CCSD(T)//ωB97X-D3(BJ) run on gas-phase dissociative electron attachment e⁻ + GeHEt2 → GeHEt + C2H5⁻ (remark: not checked against measurements) finished: thermochemical threshold energy at 0 K = 2.22 eV
r2SCAN-D4//ωB97X-D3(BJ) run on gas-phase dissociative ionization e⁻ + MoO2(NEtMe) → MoO2 + NEtMe⁺ (rearranged) + 2 e⁻ (remark: not checked against measurements) finished: thermochemical threshold energy at 0 K = 9.15 eV
PBE0-D3(BJ)//ωB97X-D3(BJ) run on gas-phase dissociative ionization e⁻ + Ta(NtBu)(NEt2)2 → Ta(NtBu)(NEt2)⁺ (rearranged) + NEt2 + 2 e⁻ (remark: not checked against measurements) finished: thermochemical threshold energy at 0 K = 9.52 eV
ωB97M-V//ωB97X-D3(BJ) run on the gas-phase dissociative ionization e⁻ + RuCpMe → RuMe + Cp⁺ + 2 e⁻ (remark: not checked against measurements; unsure, as CCSD(T) disagrees) finished: thermochemical threshold energy at 0 K = 12.18 eV
PBE0-D3(BJ)//ωB97X-D3(BJ) run on reaction InH3(CO)(g) + e⁻ → InH3⁻(g) + CO⁺(g) + e⁻ (remark: not checked against measurements) finished: thermochemical threshold energy at 0 K = 13.65 eV
CCSD(T)//ωB97X-D3(BJ) run on gas-phase ion-pair formation e⁻ + i-Si4H10 → Si(SiH3)3⁺ + H⁻ + e⁻ (remark: not checked against measurements) finished: thermochemical threshold energy at 0 K = 10.11 eV
ωB97M-V//ωB97X-D3(BJ) run on the gas-phase ion-pair formation e⁻ + ZnMe(NCO) → ZnMe⁺ + NCO⁻ + e⁻ (remark: not checked against measurements) finished: thermochemical threshold energy at 0 K = 8.37 eV
PBE0-D3(BJ)//ωB97X-D3(BJ) run on RuO2F⁻ formation by electron attachment to gas-phase RuO2F2 with loss of a neutral fluorine atom (remark: not checked against measurements) finished: thermochemical threshold energy at 0 K = 0.06 eV
ωB97M-V//ωB97X-D3(BJ) run on gas-phase dissociative electron attachment e⁻ + ZrCl3(OSiMe3) → ZrCl3 + OSiMe3⁻ (remark: not checked against measurements) finished: thermochemical threshold energy at 0 K = 2.87 eV
PBE0-D3(BJ)//ωB97X-D3(BJ) run on gas-phase dissociative ionization e⁻ + TaCl4(NEtMe) → TaCl4 + NEtMe⁺ (rearranged) + 2 e⁻ (remark: not checked against measurements) finished: thermochemical threshold energy at 0 K = 8.46 eV
r2SCAN-D4//ωB97X-D3(BJ) run on gas-phase dissociative electron attachment e⁻ + HfH(NMe2) → HfH + NMe2⁻ (remark: not checked against measurements; the spin-orbit correction may lower a closed shell slightly too much) finished: thermochemical threshold energy at 0 K = 3.60 eV
CCSD(T)//ωB97X-D3(BJ) run on gas-phase dissociative ionization e⁻ + GeMe3(NH2) → GeMe2(NH2)⁺ + CH3 + 2 e⁻ (remark: not checked against measurements) finished: thermochemical threshold energy at 0 K = 9.33 eV
r2SCAN-D4//ωB97X-D3(BJ) run on gas-phase dissociative ionization e⁻ + CuCp(NCMe) → Cu(NCMe)⁺ + Cp + 2 e⁻, NCMe: acetonitrile (remark: not checked against measurements) finished: thermochemical threshold energy at 0 K = 9.31 eV
ωB97M-V//ωB97X-D3(BJ) run on gas-phase ion-pair formation e⁻ + SiF4(py) → SiF3(py)⁺ + F⁻ + e⁻, py: pyridine (remark: not checked against measurements) finished: thermochemical threshold energy at 0 K = 8.12 eV
PBE0-D3(BJ)//ωB97X-D3(BJ) run on reaction AsOF2(g) + e⁻ → AsOF⁺(g) + F⁻(g) + e⁻ (remark: not checked against measurements) finished: thermochemical threshold energy at 0 K = 10.51 eV
B2GP-PLYP-D3(BJ)//ωB97X-D3(BJ) run on gas-phase dissociative ionization e⁻ + GeCl3(acac) → GeCl2(acac) + Cl⁺ + 2 e⁻, acac: acetylacetonato (remark: not checked against measurements) finished: thermochemical threshold energy at 0 K = 16.32 eV
PBE0-D3(BJ)//ωB97X-D3(BJ) run on RhCl⁺ + PF3⁻ channel in the electron-impact ion-pair dissociation of gas-phase RhCl(PF3) (remark: not checked against measurements; a ground state's spin is unsure) finished: thermochemical threshold energy at 0 K = 11.02 eV
B2GP-PLYP-D3(BJ)//ωB97X-D3(BJ) run on the gas-phase dissociative electron attachment e⁻ + SiOBr → SiBr⁻ + O (remark: not checked against measurements) finished: thermochemical threshold energy at 0 K = 4.32 eV
ωB97M-V//ωB97X-D3(BJ) run on dissociative electron capture by Nb(OH)3 in the gas phase giving Nb(OH)2 + OH⁻ (remark: not checked against measurements; a ground state's spin is unsure) finished: thermochemical threshold energy at 0 K = 2.91 eV
PBE0-D3(BJ)//ωB97X-D3(BJ) run on process YI2(OH)(g) + e⁻ → YI(OH)(g) + I⁺(g) + 2e⁻ (remark: not checked against measurements; includes a large, rough spin-orbit shift) finished: thermochemical threshold energy at 0 K = 14.24 eV
CCSD(T)//ωB97X-D3(BJ) run on dissociative electron capture by gaseous CFClBrI to give CClBrI + F⁻ (remark: not checked against measurements) finished: thermochemical threshold energy at 0 K = 1.02 eV
r2SCAN-D4//ωB97X-D3(BJ) run on the gas-phase ion-pair formation e⁻ + RuOF4 → RuF4⁻ + O⁺ + e⁻ (remark: not checked against measurements) finished: thermochemical threshold energy at 0 K = 13.46 eV
B2GP-PLYP-D3(BJ)//ωB97X-D3(BJ) run on dissociative electron capture by gaseous VOCl2 to give VCl2 + O⁻ (remark: not checked against measurements) finished: thermochemical threshold energy at 0 K = 4.79 eV
CCSD(T)//ωB97X-D3(BJ) run on gas-phase dissociative electron attachment e⁻ + SiF(NHMe) → Si(NHMe) + F⁻ (remark: not checked against measurements) finished: thermochemical threshold energy at 0 K = 2.97 eV